DFT results

- NiZrBN (space group P4/nmm): r²SCAN Zr 4d PDOS at EF (states/eV/Zr atom) 0.48, Ni 3d PDOS at EF (states/eV/Ni atom) 0.61, B 2p PDOS at EF (states/eV/B atom) 0.14, N 2p PDOS at EF (states/eV/N atom) 0.092
- GaAgLa6 (space group I4/mmm): r²SCAN La 5d PDOS at EF (states/eV/La atom) 0.77, La 4f PDOS at EF (states/eV/La atom) 0.091, Ag 4d PDOS at EF (states/eV/Ag atom) 0.071, Ga 4s PDOS at EF (states/eV/Ga atom) 0.014, Ga 4p PDOS at EF (states/eV/Ga atom) 0.59
- Pd6InGa (space group P4/mmm): r²SCAN Pd 4d PDOS at EF (states/eV/Pd atom) 0.82, In 5s PDOS at EF (states/eV/In atom) 0.18, In 5p PDOS at EF (states/eV/In atom) 0.17, Ga 4s PDOS at EF (states/eV/Ga atom) 0.24, Ga 4p PDOS at EF (states/eV/Ga atom) 0.15
- Zn5Hf4Y (space group P4/mmm): r²SCAN Y 4d PDOS at EF (states/eV/Y atom) 0.93, Hf 5d PDOS at EF (states/eV/Hf atom) 0.53, Zn 3d PDOS at EF (states/eV/Zn atom) 0.011
- Au8Pd4Sr (space group I4/mmm): r²SCAN Sr 4d PDOS at EF (states/eV/Sr atom) 0.20, Pd 4d PDOS at EF (states/eV/Pd atom) 0.36, Au 5d PDOS at EF (states/eV/Au atom) 0.10
- CrMn2Tl3S6 (space group C2/m): r²SCAN Tl 6s PDOS at EF (states/eV/Tl atom) 0.056, Tl 6p PDOS at EF (states/eV/Tl atom) 0.14, Mn 3d PDOS at EF (states/eV/Mn atom) 0.49, Cr 3d PDOS at EF (states/eV/Cr atom) 0.22, S 3p PDOS at EF (states/eV/S atom) 0.36
- Al3CrSc2 (space group P63/mmc): r²SCAN Sc 3d PDOS at EF (states/eV/Sc atom) 0.51, Cr 3d PDOS at EF (states/eV/Cr atom) 0.29, Al 3p PDOS at EF (states/eV/Al atom) 0.10
- InCu3Ba4 (space group Pmm2): r²SCAN Ba 5d PDOS at EF (states/eV/Ba atom) 1.11, Cu 3d PDOS at EF (states/eV/Cu atom) 0.094, In 5s PDOS at EF (states/eV/In atom) 0.017, In 5p PDOS at EF (states/eV/In atom) 1.47
- Sc10RuAl3 (space group P63/mmc): r²SCAN Sc 3d PDOS at EF (states/eV/Sc atom) 0.78, Ru 4d PDOS at EF (states/eV/Ru atom) 0.11, Al 3p PDOS at EF (states/eV/Al atom) 0.30
- CoInSn2Te (space group P4/mmm): r2SCAN+rVV10 Te 5p PDOS at EF (states/eV/Te atom) 0.076
- Sr4Ag2In (space group R-3m): r²SCAN Sr 4d PDOS at EF (states/eV/Sr atom) 0.58, Ag 4d PDOS at EF (states/eV/Ag atom) 0.038, In 5s PDOS at EF (states/eV/In atom) 0.020, In 5p PDOS at EF (states/eV/In atom) 1.19
- AlCuDy (space group P-62m): r²SCAN Dy 5d PDOS at EF (states/eV/Dy atom) 0.91, Cu 3d PDOS at EF (states/eV/Cu atom) 0.095, Al 3p PDOS at EF (states/eV/Al atom) 0.53
- Rh5IrIn6 (space group P2/m): r²SCAN Rh 4d PDOS at EF (states/eV/Rh atom) 0.44, Ir 5d PDOS at EF (states/eV/Ir atom) 0.38, In 5s PDOS at EF (states/eV/In atom) 0.020, In 5p PDOS at EF (states/eV/In atom) 0.15
- SrPdGeN (space group P4/nmm): r²SCAN Sr 4d PDOS at EF (states/eV/Sr atom) 0.15, Pd 4d PDOS at EF (states/eV/Pd atom) 0.16, Ge 4s PDOS at EF (states/eV/Ge atom) 0.042, Ge 4p PDOS at EF (states/eV/Ge atom) 0.32, N 2p PDOS at EF (states/eV/N atom) 0.21
- Cr8CoCu3Se16 (space group P-4m2): r²SCAN Cu 3d PDOS at EF (states/eV/Cu atom) 0.36, Co 3d PDOS at EF (states/eV/Co atom) 0.80, Cr 3d PDOS at EF (states/eV/Cr atom) 0.20, Se 4p PDOS at EF (states/eV/Se atom) 0.38
- PtPd5Fe2 (space group Pbam): r²SCAN Fe 3d PDOS at EF (states/eV/Fe atom) 0.42, Pd 4d PDOS at EF (states/eV/Pd atom) 0.44, Pt 5d PDOS at EF (states/eV/Pt atom) 0.44